Mg4Y5Ag [P4/mmm]; GAM; near-Fermi-level density of states (DOS, window half-width ≈ 0.4 eV): 1.040 states/eV per atom
tetragonal TiPd2 [I4/mmm, #139], Lu-for-Pd substitution, 1 in 18; PBEsol; near-Fermi-level density of states (DOS, window half-width ≈ 0.4 eV): 0.606 states/eV per atom